First-principles data

Within DFT (r2SCAN), SrZn₂AlGe [No. 44] is found to have an abs(CQ) for Al of 6.55 MHz, an Al NQR frequency ν_NQR (highest line) of 1.88 MHz, an EFG Vzz (Ge) of -0.86 ×10²¹ V/m², an electric field gradient asymmetry η at the germanium nucleus of 0.11, an abs(CQ) for Ge of 4.09 MHz and a Ge NQR frequency ν_NQR (highest line) of 0.681 MHz.